When Ho (P63/mmc) is measured, the ordered moment is 9.5 μB (hexagonal, for Ho, neutron diffraction). revPBE predicts that hcp Ho (remark: 4f moments left out) has a spin magnetic moment μ<sub>S</sub> on the holmium atom of 0.00 μ_B.